First-principles data

K2InH5 (P4/mmm, tetragonal) by LDA (remark: without LO-TO splitting) → highest optical phonon frequency at Γ 1501 cm^-1
CaSnO2S (P4mm) by HSE06 → computed smallest direct gap 1.920 eV
I2Br (C2, monoclinic), +1% uniaxial strain parallel to [010] by vdW-DF-C09 → wavenumber of the lowest-lying optical phonon at the Brillouin zone centre (negative if imaginary) 33.93 cm^-1
MgRuGa (Pmmm, orthorhombic), +2.4% (100) biaxial strain, out-of-plane dimension fixed by r2SCAN → DOS near E_F (about ±0.2 eV) 0.644 states/eV per atom, mean magnitude of the group velocity on the Fermi surface 4.302 10⁵ m/s, strain energy 13.73 meV per atom, mean in-plane stress σ_∥ (positive = tensile) 4.590 GPa